Calculated properties

At the WC level, HgZn3Te4 (space group R3m) (remark: doubtful: it includes the strain energy of another functional's geometry) shows a formation energy per atom of -0.30 eV atom⁻¹. At the PET-OMat-S (machine-learned potential) level, tetragonal ZrIrCuZn (space group I-4m2) shows a formation energy per atom of -0.41 eV atom⁻¹. At the optB88-vdW level, hexagonal Zn2C (space group P6_3/mmc) shows a formation energy per atom of 0.91 eV atom⁻¹. According to rVV10, SiSSe (space group P21/c) has a formation energy per atom of -0.55 eV atom⁻¹. At the TM level, trigonal Al3Ru2 (space group P-3m1) shows a formation energy per atom of -0.36 eV atom⁻¹. At the DFT (r2SCAN) level, cubic HfAgCuIn (space group F-43m) shows a formation energy per atom of -0.09 eV atom⁻¹. At the DFT (r2SCAN) level, trigonal Zr3S2Se4 (space group P-3m1) (remark: doubtful: it includes the strain energy of another functional's geometry) shows a formation energy per atom of -1.66 eV atom⁻¹. According to HSE06+D3(BJ), monoclinic Y4O4I3Br (space group Cm) has a formation energy per atom of -3.16 eV atom⁻¹. According to LAK, rhombohedral InB4NAs4 (space group R3m) (remark: doubtful: it includes the strain energy of another functional's geometry) has a formation energy per atom of -0.12 eV atom⁻¹. At the mBEEF level, hexagonal Pd2AsTe (space group P-6m2) shows a formation energy per atom of -0.42 eV atom⁻¹. At the mBEEF level, cubic Sr3CaS4 (space group Pm-3m) shows a formation energy per atom of -2.40 eV atom⁻¹. At the hybrid DFT (HSE06) level, trigonal BaCaAu2Ag2 (space group P-3m1) shows a formation energy per atom of -0.51 eV atom⁻¹.